Computed values

With r2SCAN meta-GGA, we obtain for AgScSe2 [P-3m1] a ΔHf of -1.3 eV per atom.

Calculations on KSbClF3 [Pbca] with PBE0 yield a ΔHf of -2.3 eV per atom.

With r2SCAN meta-GGA, we obtain for Th3P2Te [P-3m1] a ΔHf of -1.6 eV per atom.

With r²SCAN+rVV10, we obtain for cubic Rb2NaSbCl6 [#225] a ΔHf of -1.8 eV per atom.

Calculations on monoclinic CdSb2S4 [#12] with r²SCAN+rVV10 yield a ΔHf of -0.4 eV per atom.

Calculations on tetragonal intermetallic KMgBi [#129] with r2SCAN meta-GGA yield a ΔHf of -0.6 eV per atom.

Calculations on Sc2GeN [P63/mmc] with r2SCAN meta-GGA yield a ΔHf of -1.4 eV per atom.

Calculations on CaAgZn [C2/m] with r²SCAN+rVV10 yield a ΔHf of -0.3 eV per atom.

Calculations on orthorhombic cadmium diphosphide [#33] with r2SCAN meta-GGA yield a ΔHf of -0.2 eV per atom.

Calculations on orthorhombic Ag3SbSe4 [#31] with HSE06 hybrid DFT yield a ΔHf of -0.2 eV per atom.

With r2SCAN meta-GGA, we obtain for Ru3Si [P4/mmm] a ΔHf of -0.3 eV per atom.

Calculations on rock-salt TaC [Fm-3m] with r2SCAN meta-GGA yield a ΔHf of -0.7 eV per atom. As measured, it has a formation enthalpy of -0.74 eV/atom (NaCl-type).

With r²SCAN+rVV10, we obtain for tetragonal intermetallic Na2CuAl7 [#99] a ΔHf of 0.0 eV per atom.

With r2SCAN meta-GGA, we obtain for orthorhombic intermetallic PtCu5Al2 [#55] a ΔHf of -0.3 eV per atom.

Calculations on BiNb3O9 [P21/m] with r²SCANh yield a ΔHf of -2.6 eV per atom.

Calculations on Ca2Si5N8 [Cc] with r²SCAN+rVV10 yield a ΔHf of -1.5 eV per atom.